DFT results

| crystal | symmetry | case | functional | electron effective mass [electron masses] |
|---|---|---|---|---|
| K$_4$ZnP$_2$ | No. 20 | (001) in-plane biaxial strain of +1.5% | RPBE | 0.27 |
| GeSi$_5$N$_8$ | No. 6 | applied [001]–[010] shear of +2.25% | GFN1-xTB (tight binding) | 0.89 |